Within r2SCAN+rVV10, a Hf atom (in C6H18HfN3; bonded to 3 N, and to 2 O of the surface) of the adsorbed product of the step Hf(NMe2)4 → Hf(NMe2)3* + NMe2* on bare β-Ga2O3(010) (coverage 0.73 per nm²) (remark: the surface is metastable, as it has a lower form; the product may have lower forms) is found to have a smallest bonded Hf–N distance of 2.05 Å, a length of the longest hafnium–nitrogen bond of 2.27 Å, a d$_{min}$(Hf_ads–O_surf) of 1.89 Å, a longest Hf–O bond length to the surface of 2.11 Å and a height z (z = 0 at the top heavy atom of the adsorbate-free surface) of 1.7 Å.